Calculated properties

MgZrIr2 [P4/mmm]
functional: DFT (r2SCAN)
net magnetic moment: 0.00 μB per atom

NaSn2(AsO4)3 [R-3, no. 148]
functional: r2SCAN+rVV10
net magnetic moment: 0.00 μB per atom

CsRb(N3)2 [P4/mcc]
functional: DFT (r2SCAN)
net magnetic moment: 0.00 μB per atom

Ba2AcN2Cl [Cm, no. 8]
functional: r2SCAN+rVV10
net magnetic moment: 0.00 μB per atom

Cu2SiTe3 [Imm2, no. 44]
functional: DFT (r2SCAN)
net magnetic moment: 0.00 μB per atom

TaSb2 [C2/m]
functional: DFT (PBE)
net magnetic moment: 0.00 μB per atom

RbK3Nb3SbO12 [R-3m, no. 166]
functional: DFT (r2SCAN)
net magnetic moment: 0.00 μB per atom

PbCdCl4 [I41/a, no. 88]
functional: r2SCAN+rVV10
net magnetic moment: 0.00 μB per atom